Calculated properties

O/W(110) at a coverage of 1.2 atoms/nm², recoil ejection of W from the surface, outward normal kick of 11.45 eV, W site with 10 W-W and 1 W-O bonds to the surface, 1.16 Å down from the uppermost atom, 0.85 nm² surface cell at 0 K, one trajectory by r²SCAN molecular dynamics → sphere-integrated magnetic moment on the W after 15.86 fs 0.00 Bohr magnetons, sphere-integrated magnetic moment on the W after 33.25 fs 1.37 Bohr magnetons, sphere-integrated magnetic moment on the W after 51.25 fs 2.41 Bohr magnetons, sphere-integrated magnetic moment on the W after 69.25 fs 3.04 Bohr magnetons, sphere-integrated magnetic moment on the W after 93.25 fs 3.30 Bohr magnetons, sphere-integrated magnetic moment on the W after 120.25 fs 3.79 Bohr magnetons